Task: estimate the r2SCAN result for the (110) surface of FePdNi4 [C2/m] (9.6 Å film).
Answer: near-Fermi-level density of states (DOS, window half-width ≈ 0.2 eV) 0.811 states/eV per atom, DOS spin polarization near EF -63.96 % and max. atomic spin moment ms 3.273 μ_B

Task: estimate the vdW-DF-cx result for the (001) surface of NiCu [C2/m] (8.5 Å film).
Answer: near-Fermi-level density of states (DOS, window half-width ≈ 0.2 eV) 1.244 states/eV per atom and max. atomic spin moment ms 0.342 μ_B

Task: estimate the r2SCAN result for MoVSe4 [Pm].
Answer: near-Fermi-level density of states (DOS, window half-width ≈ 0.2 eV) 0.569 states/eV per atom

Q: What does HSE06 give for the (010) facet of TiIrO4 [Pmn2_1] (9.1 Å thick)?
A: The near-Fermi-level density of states (DOS, window half-width ≈ 0.2 eV) is 0.275 states/eV per atom.

Task: estimate the TM result for Ti2Te3 [C2/m].
Answer: near-Fermi-level density of states (DOS, window half-width ≈ 0.2 eV) 0.810 states/eV per atom

Q: What does r2SCAN give for the (100) facet of CsCo2S2 [I4/mmm] (3.7 Å thick)?
A: The near-Fermi-level density of states (DOS, window half-width ≈ 0.2 eV) is 0.714 states/eV per atom, the DOS spin polarization near EF is -55.18 % and the max. atomic spin moment ms is 1.289 μ_B.

Q: What does r2SCAN+SOC give for the (11-20) facet of SrCuP [P-6m2] (18.2 Å thick)?
A: The near-Fermi-level density of states (DOS, window half-width ≈ 0.2 eV) is 0.106 states/eV per atom.

Task: estimate the LDA result for the (100) facet of ZrNiSi [Imm2] (9.8 Å thick).
Answer: near-Fermi-level density of states (DOS, window half-width ≈ 0.2 eV) 0.743 states/eV per atom

Task: estimate the BLYP result for TiWB2 [Pmc21].
Answer: near-Fermi-level density of states (DOS, window half-width ≈ 0.2 eV) 0.198 states/eV per atom

Q: What does HISS+SOC give for the (100) facet of platinum dibismuthide [Pnnm] (11.2 Å thick)?
A: The near-Fermi-level density of states (DOS, window half-width ≈ 0.2 eV) is 0.377 states/eV per atom.

Task: estimate the mBEEF result for the (10-10) facet of NiAs-type niobium(II) sulfide (8.5 Å thick).
Answer: near-Fermi-level density of states (DOS, window half-width ≈ 0.2 eV) 0.529 states/eV per atom

Q: What does r2SCAN give for the (001) facet of Pt4AuSn [P2_1/m] (13.8 Å thick)?
A: The near-Fermi-level density of states (DOS, window half-width ≈ 0.2 eV) is 0.693 states/eV per atom.